1. surface-bound MoOCl2 on silicon-terminated Mo3Si(110): detailed balance with unit sticking on RPBE//rev-vdW-DF2 (remark: the same calculation in rev-vdW-DF2 missed its lab check on binding energies; some starts fell apart, so it may be short-lived) log10 of the desorption rate constant in s⁻¹ (200 °C) -4.0, log10 of the desorption rate constant in s⁻¹ (300 °C) -0.1, log10 of the desorption rate constant in s⁻¹ (400 °C) 2.7
2. Hacac adsorbed on Si-terminated PtSi(011) (axes b < a < c), Hacac: acetylacetone (enol): detailed balance with unit sticking on rev-vdW-DF2 (remark: this method missed its lab check on binding energies) log10 of the desorption rate constant in s⁻¹ (200 °C) -1.5, log10 of the desorption rate constant in s⁻¹ (300 °C) 2.0, log10 of the desorption rate constant in s⁻¹ (400 °C) 4.4
3. SiBr3I on Si-terminated tetragonal WSi2(112): detailed balance with unit sticking on rev-vdW-DF2 (remark: this method missed its lab check on binding energies; an adsorbate has partly split) log10 of the desorption rate constant in s⁻¹ (200 °C) 5.1, log10 of the desorption rate constant in s⁻¹ (300 °C) 7.0, log10 of the desorption rate constant in s⁻¹ (400 °C) 8.2
4. SiH3CH2CHCH2 on Ni/Si-terminated NiSi(111): detailed balance with unit sticking on RPBE//rev-vdW-DF2 (remark: the same calculation in rev-vdW-DF2 missed its lab check on binding energies; some starts fell apart, so it may be short-lived) log10 of the desorption rate constant in s⁻¹ (200 °C) 11.3, log10 of the desorption rate constant in s⁻¹ (300 °C) 12.6, log10 of the desorption rate constant in s⁻¹ (400 °C) 13.4
5. cyclic adsorbate cyclo[CH2CH2CH2CH2CH2CH2] on a Cu(111) slab: detailed balance with unit sticking on r2SCAN+rVV10//rev-vdW-DF2 (remark: the same calculation in rev-vdW-DF2 missed its lab check on binding energies) log10 of the desorption rate constant in s⁻¹ (200 °C) 8.4, log10 of the desorption rate constant in s⁻¹ (300 °C) 9.5, log10 of the desorption rate constant in s⁻¹ (400 °C) 10.3
6. C2H2 adsorbed on Mo/N-terminated β-Mo2N(001): detailed balance with unit sticking on rev-vdW-DF2 (remark: this method missed its lab check on binding energies) log10 of the desorption rate constant in s⁻¹ (200 °C) -12.7, log10 of the desorption rate constant in s⁻¹ (300 °C) -7.6, log10 of the desorption rate constant in s⁻¹ (400 °C) -4.1
7. Al(CH3)2F adsorbed on Mo(321): detailed balance with unit sticking on rev-vdW-DF2 (remark: this method missed its lab check on binding energies) log10 of the desorption rate constant in s⁻¹ (200 °C) -6.4, log10 of the desorption rate constant in s⁻¹ (300 °C) -2.0, log10 of the desorption rate constant in s⁻¹ (400 °C) 1.0
8. surface-bound AlF on aluminum-terminated Al3Ti(110): detailed balance with unit sticking on r2SCAN+rVV10//rev-vdW-DF2 (remark: the same calculation in rev-vdW-DF2 missed its lab check on binding energies) log10 of the desorption rate constant in s⁻¹ (200 °C) -8.6, log10 of the desorption rate constant in s⁻¹ (300 °C) -4.5, log10 of the desorption rate constant in s⁻¹ (400 °C) -1.6
9. CH3CCH adsorbed on Al-terminated θ-CuAl2(001): detailed balance with unit sticking on rev-vdW-DF2 (remark: this method missed its lab check on binding energies) log10 of the desorption rate constant in s⁻¹ (200 °C) -5.9, log10 of the desorption rate constant in s⁻¹ (300 °C) -1.9, log10 of the desorption rate constant in s⁻¹ (400 °C) 0.8
10. SiI3CH2CHCH2 on Co/Si-terminated CoSi(100): detailed balance with unit sticking on rev-vdW-DF2 (remark: this method missed its lab check on binding energies) log10 of the desorption rate constant in s⁻¹ (200 °C) -5.1, log10 of the desorption rate constant in s⁻¹ (300 °C) -0.8, log10 of the desorption rate constant in s⁻¹ (400 °C) 2.2
11. adsorbed cyclo[CH2CH2CH2CHCH] on the Si-terminated Mo5Si3(110) surface: detailed balance with unit sticking on r2SCAN+rVV10//rev-vdW-DF2 (remark: the same calculation in rev-vdW-DF2 missed its lab check on binding energies) log10 of the desorption rate constant in s⁻¹ (200 °C) 0.8, log10 of the desorption rate constant in s⁻¹ (300 °C) 3.8, log10 of the desorption rate constant in s⁻¹ (400 °C) 5.9
12. HCl on Al/Co-terminated CoAl(110): detailed balance with unit sticking on rev-vdW-DF2 (remark: this method missed its lab check on binding energies) log10 of the desorption rate constant in s⁻¹ (200 °C) 11.4, log10 of the desorption rate constant in s⁻¹ (300 °C) 11.8, log10 of the desorption rate constant in s⁻¹ (400 °C) 12.0
13. HI on Si-terminated tetragonal MoSi2(112): detailed balance with unit sticking on rev-vdW-DF2 (remark: this method missed its lab check on binding energies; some starts fell apart, so it may be short-lived) log10 of the desorption rate constant in s⁻¹ (200 °C) 11.5, log10 of the desorption rate constant in s⁻¹ (300 °C) 11.9, log10 of the desorption rate constant in s⁻¹ (400 °C) 12.2
14. CH2CCHCCH on Al/Ni-terminated NiAl(110): detailed balance with unit sticking on rev-vdW-DF2 (remark: this method missed its lab check on binding energies) log10 of the desorption rate constant in s⁻¹ (200 °C) -11.2, log10 of the desorption rate constant in s⁻¹ (300 °C) -5.7, log10 of the desorption rate constant in s⁻¹ (400 °C) -1.9
15. HCN on Al/Rh-terminated RhAl(110): detailed balance with unit sticking on RPBE//rev-vdW-DF2 (remark: the same calculation in rev-vdW-DF2 missed its lab check on binding energies) log10 of the desorption rate constant in s⁻¹ (200 °C) 11.3, log10 of the desorption rate constant in s⁻¹ (300 °C) 12.2, log10 of the desorption rate constant in s⁻¹ (400 °C) 12.8
16. surface-bound CH3NCCH2 on silicon-terminated CoSi2(111): detailed balance with unit sticking on RPBE//rev-vdW-DF2 (remark: the same calculation in rev-vdW-DF2 missed its lab check on binding energies) log10 of the desorption rate constant in s⁻¹ (200 °C) 5.0, log10 of the desorption rate constant in s⁻¹ (300 °C) 7.4, log10 of the desorption rate constant in s⁻¹ (400 °C) 9.0